Task: estimate the SCAN result for a neutral Cu interstitial in Ge3Si (P3m1) (36-atom cell).
Answer: calculated ε(lowest unoccupied) − ε(highest occupied) 0.000 eV

Task: estimate the DFT (r2SCAN) result for a neutral Cr vacancy in CrSe2 (P63/mmc) (under +1% of biaxial strain in the (0001) plane, 24-atom cell) (remark: doubtful: the moment doesn't fit the electron count, so bands are partly filled on this k-mesh).
Answer: calculated ε(lowest unoccupied) − ε(highest occupied) 0.000 eV

Q: What does DFT-PBE give for a neutral Ga vacancy (site 3 of 5) in InGa5PAs5 (Cm) (36-atom cell)?
A: The calculated ε(lowest unoccupied) − ε(highest occupied) is 0.000 eV.

Q: What does HSE06@PBE give for a neutral Te-site vacancy (VTe) (3-fold site) in Sb2SeTe2 (R3m) (supercell size: 35 atoms)?
A: The calculated ε(lowest unoccupied) − ε(highest occupied) is 0.155 eV.

Q: What does r2SCAN+D3(BJ) give for a neutral Te-on-Cu antisite in Cu2ZnGeTe4 (I-42m) (under -0.5% of biaxial strain in the (001) plane (on the ordered crystal's own axes), 32-atom cell)?
A: The calculated ε(lowest unoccupied) − ε(highest occupied) is 0.000 eV.

Task: estimate the rVV10 result for Bi substituting for Sb in Ge2SbGaTe4Se (P3m1) (1 in 4).
Answer: calculated ε(lowest unoccupied) − ε(highest occupied) 0.000 eV

Task: estimate the hybrid DFT (HSE06) result for neutral antisite P on the Mo sublattice (PMo) in MoPO5 (P4/n) (supercell size: 28 atoms).
Answer: calculated ε(lowest unoccupied) − ε(highest occupied) 2.579 eV, M_tot per cell 3 Bohr magnetons and largest atomic spin magnetic moment 0.924 Bohr magnetons

Task: estimate the DFT (r2SCAN) result for Al incorporated on the Ge sublattice (AlGe) (site 7 of 9) in Ge3C (Cm) (3.7% Al-doped).
Answer: calculated ε(lowest unoccupied) − ε(highest occupied) 0.000 eV

Task: estimate the vdW-DF result for ZnTe (P6422) (remark: doubtful: the pseudopotential, basis or grid may have caused an error).
Answer: calculated ε(lowest unoccupied) − ε(highest occupied) 0.180 eV

Task: estimate the SCAN result for a neutral Ge-site vacancy (VGe) (site 5 of 6) in SnSi5Ge6 (Pm) (supercell size: 24 atoms) (remark: doubtful: the moment doesn't fit the electron count, so bands are partly filled on this k-mesh).
Answer: calculated ε(lowest unoccupied) − ε(highest occupied) 0.000 eV

Task: estimate the SCAN result for Sn incorporated on the In sublattice (SnIn) in corundum-type In2O3 (1 in every 12 substituted).
Answer: calculated ε(lowest unoccupied) − ε(highest occupied) 0.000 eV

Q: What does revPBE+D3(BJ) give for Si incorporated on the As sublattice (SiAs) in In4P3As (R3m) (1 in every 4 substituted) (remark: doubtful: the moment doesn't fit the electron count, so bands are partly filled on this k-mesh)?
A: The calculated ε(lowest unoccupied) − ε(highest occupied) is 0.000 eV.